Q: What does r²SCAN+D4 give for BiSbSeTe2 (P-1, triclinic)?
A: The theoretical maximum bandgap in the neighbourhood of the Fermi energy is 0.368 eV and the theoretical occupied-unoccupied gap is 0.368 eV.